Calculated properties

1. a-SiO<sub>2</sub> (4.1 OH/nm²), reaction [C4H9O3P]H* + RuCp2 → [C4H9O3P]Ru(C5H5)* + CpH (RuCp2 = bis(cyclopentadienyl)ruthenium) at a full inhibitor layer of butylphosphonic acid (bound by BuPO3H2 + OH* → PC4H10O3* + H2O; 3.4 per nm²), less one molecule per cell,, 1.45 nm² periodic slab, gas held at 10 Pa: transition-state theory on rev-vdW-DF2//r2SCAN+rVV10 (remark: not checked against measurements; one patch of a glass that a learned potential made; the slab has a lower form; with estimated vibrations) log10(net TOF / s⁻¹) at 150 °C, without competing reactions -16.5, log10(net TOF / s⁻¹) at 250 °C, without competing reactions -13.5, log10(net TOF / s⁻¹) at 350 °C, without competing reactions -11.5